Simulation summary

We ran PET-OMAD-S (machine-learned potential) on Cd₃SbBr₂Cl (Pm) and found that its min. optical phonon freq. at Γ (imag. as negative) is 24.58 1/cm.